Simulation summary

At the HSE06+D3(BJ) level, Nb4Si3GeS4 [I-42m] (remark: doubtful: it includes the strain energy of another functional's geometry) shows a ΔE_f of -0.9 eV/atom. According to TM, Ti3P [Pm-3n] has a ΔE_f of -0.6 eV/atom.